First-principles data

r²SCAN-D4/SMD//B3LYP-D4 run on aqueous cleavage of the Si-O bond of Si(OH)2-O in the ring Si(OH)2O(SiH2O)4 (a cluster model of SiO2) by HF2⁻ with NH4⁺, 3 further explicit waters, etchant at 1 mol/L, its parts already together, associative path (remark: this method missed its lab check) finished: Gibbs energy barrier at 25 °C (largest rise from the reactants or any minimum reached first) = 37.9 kJ/mol, log10 of the Eyring rate per bond in s⁻¹ (25 °C, 1 mol/L of preassociated etchant) = 6.2
harmonic transition-state theory on r²SCAN+rVV10//rev-vdW-DF2 run on splitting of surface-bound AlCl₃ into surface-bound AlCl₂ and Cl on the Al/Co-terminated (110) face of CoAl already carrying 3.3 PF₃ adsorbates per square nanometer, 0.91 nm² cell (remark: the same calculation in rev-vdW-DF2 missed its lab check on clean surfaces' barriers; the slab's lower magnetic state isn't used; may be too fast, as any rise to the separated fragments isn't counted; further bonds break past the saddle) finished: log10 of the forward rate constant in s⁻¹ (200 °C) = 8.6, log10 of the forward rate constant in s⁻¹ (300 °C) = 9.4, log10 of the forward rate constant in s⁻¹ (400 °C) = 9.9, log10 of the reaction probability per collision from the gas (300 °C, if the layer doesn't block it) = 0.0
r²SCAN+rVV10 run on H-terminated Si₀.₅Ge₀.₅(100)-(2×1) (one H per dimer atom), band of the rock of CH3 bonded to N (mixed with the rock of CH3 bonded to C; the higher in wavenumber of 2 such; 3 modes per cell) at the reacting site after the step Si-H* + Hf(NEtMe)4 → Si-Hf(NEtMe)3* + HNEtMe, 1.2 nm² cell (remark: one random arrangement of the alloy; the product may have lower forms) finished: harmonic wavenumber of the band's lowest mode = 1229 cm-1, harmonic wavenumber of the band's highest mode = 1245 cm-1
HISS run on silicon dangling bond with C_2O back-bonds near the interface of a SiO₂ layer on 3C-SiC(001), 0.8 Å into the 3C-SiC from interface 1, total charge +1, reaction: Si-H + H on an anion → bare Si + H2 (remark: one path at one site in one model; a higher saddle may be missing; the same calculation in HSE06 missed its lab check) finished: energy of the transition state relative to the neutral dangling bond alone, H2 in the gas and a hole at the valence edge of 3C-SiC = -0.97 eV
GGA-PBEsol run on Ca-substituted ZnS in the zinc blende structure, with a Ca cation site fraction of 8.33%, stress-free, one quasi-random Zn44Ca4S48 cell (remark: the same calculation in HSE06 missed its lab check) finished: calculated band gap (counting any defect levels) = 2.11 eV
r²SCAN+rVV10 run on monoclinic (P21/c) ZrO2 with Gd on 12.5% of the cation sites and compensating vacancies on 3.12% of the O sites, clamped to the polar phase's (001) plane at +2% biaxial strain, in its own lowest orientation, one quasi-random Zr28Gd4O62 cell (remark: not checked against measurements; a more distorted form of the stress-free polar phase is lower) finished: energy relative to the polar Pca21 film = -54.3 meV per formula unit
r²SCAN run on In-on-Hf substitutional defect near the amorphous HfO₂/amorphous InGaZn₄O₇ heterointerface, 2.0 Å into the amorphous HfO2 from interface 2, at a site bonded to 8 O (remark: one site in one model; includes a wider rearrangement of the stack; involves a charge at which the stack's own anions bond to each other; not converged with the cell's size; the same calculation in HSE06 missed its lab check) finished: effective correlation energy U (charge 0) = 0.55 eV
r²SCAN with HSE06 band edges run on tetragonal PbTiO₃, Re replacing Ti (ReTi) finished: zero phonon line (hole capture at charge +1) = 1.58 eV, relaxation energy (hole capture at charge +1) = 0.81 eV, mean phonon energy (hole capture at charge +1) = 81 meV, lower bound on the Huang Rhys factor (hole capture at charge +1) = 9.9, classical barrier to nonradiative capture (hole capture at charge +1) = 0.19 eV, emission width at 300 K (hole capture at charge +1) = 0.63 eV
ωB97X-D3(BJ) run on gaseous Pt(vtms)(CO)2, name: dicarbonyl(vinyltrimethylsilane)platinum finished: Hirshfeld charge on the Pt atom = 0.21 e, Hirshfeld charge on the vinyltrimethylsilane ligand = -0.18 e, Hirshfeld charge on each carbonyl ligand = -0.02 e
PBE0-D3(BJ)/SMD//B3LYP-D4 run on Zr-O bond scission in Zr(OSiH₃)₂(OH)-OSiH₃ (Zr silicate cluster model) by aqueous HF in the presence of H₃O⁺, 3 further explicit waters, etchant at 1 mol/L, its parts already together, a path on which the metal first binds the new group (remark: this method missed its lab check; includes the metal's uptake of water; the metal may hold too few waters; forms with a further bridge, which can be much lower, were left out) finished: Gibbs energy of the third transition state relative to the separated reactants (Zr-O breaks, 25 °C) = -38.1 kJ/mol, Gibbs energy of the product complex relative to the separated reactants (25 °C) = -55.4 kJ/mol
GGA-PBEsol run on hydroxylated α-cristobalite SiO₂(101) (single silanols, 4.9 OH/nm²), band of the O-H stretch of hydrogen-bonded OH bonded to Si (one mode per cell) at the reacting site after the step O-Hf(C5H5)(OH)2* + H2O → O-Hf(OH)3* + CpH (earlier: HfCp(NMe2)3 binds at O-H and loses NMe2 as HNMe2, then H2O replaces the grafted group's NMe2 with OH, releasing HNMe2 (twice)), 1.6 nm² cell (remark: not checked against measurements; the product may have lower forms; rough, from few k-points) finished: infrared intensity (per cell, summed over both in-plane directions) = 1800 km/mol
HSE06 run on wurtzite AlN (P6₃mc), S-C pair (SN–CN), charge +1, spin 1/2, about Cs symmetry, nucleus: Al with 4 N at 1.88 to 1.90 Å, 4.76 Å from the atom with the most spin, mean of 2 alike (remark: the isotropic part lacks core polarization) finished: principal ²⁷Al hyperfine value (smallest in size) = 2.64 MHz, principal ²⁷Al hyperfine value (middle in size) = 2.81 MHz, principal ²⁷Al hyperfine value (largest in size) = 5.78 MHz
PBE0-D3(BJ)/SMD//B3LYP-D4 run on HF-mediated Si–N bond cleavage in the Si(NH₂)₃-NH₂ cluster model of SiN_x in water, 1 further explicit water, etchant at 1 mol/L, associative path (remark: this method missed its lab check) finished: Gibbs energy of the reactant complex relative to the separated reactants (25 °C) = -5.8 kJ/mol, Gibbs energy of the first transition state relative to the separated reactants (Si-F forms, 25 °C) = 17.2 kJ/mol, Gibbs energy of the first intermediate relative to the separated reactants (adduct, 25 °C) = -48.8 kJ/mol, Gibbs energy of the second intermediate relative to the separated reactants (adduct, 25 °C) = -48.5 kJ/mol, Gibbs energy of the second transition state relative to the separated reactants (Si-N breaks, 25 °C) = -30.2 kJ/mol, Gibbs energy of the product complex relative to the separated reactants (25 °C) = -89.0 kJ/mol
r²SCAN+rVV10 run on clean silver (111) surface, reaction WCl5 → WCl4* + Cl* (dissociative adsorption), 1.15 nm² cell finished: W-Cl distance at the transition state (a bond that the reaction breaks) = 3.42 Å, lower bound on the transition state's imaginary frequency = 77 cm-1
r²SCAN+rVV10 on rev-vdW-DF2 geometries run on pristine (110) face of RuAl, ordered monolayer of the carboxylic acid C12H24O2 (R-COOH → RCOO* + ½ H2, R = undecyl), 3.99 molecules per nm², 1 per cell (remark: this kind of calculation missed its lab check; r2SCAN+rVV10's magnetism here may be an artefact; such changes were mostly too negative) finished: change in work function on coating = -1.01 eV
HSE06 run on corundum (Al₂O₃), Y-C pair (YAl–CAl), charge +2, spin 1/2, about C1 symmetry, nucleus: Al with 6 O at 1.82 to 2.00 Å, 1.82 Å from the atom with the most spin (remark: the isotropic part lacks core polarization) finished: isotropic ²⁷Al hyperfine coupling a = -30.5 MHz, axial ²⁷Al hyperfine coupling b (A∥ = a + 2b) = 1.61 MHz